Simulation summary

1. AgAuZnGa in F4̄3m, #216: r2SCAN meta-GGA states at the Fermi level per eV per atom of its element (Ag 4d) 0.034, states at the Fermi level per eV per atom of its element (Au 5d) 0.054, states at the Fermi level per eV per atom of its element (Zn 3d) 0.004, states at the Fermi level per eV per atom of its element (Ga 4s) 0.090, states at the Fermi level per eV per atom of its element (Ga 4p) 0.30
2. CaPtP₂O₇ in Imma, #74: r2SCAN meta-GGA calculated least direct gap 0.75 eV, calculated band gap with spin-orbit coupling 0.75 eV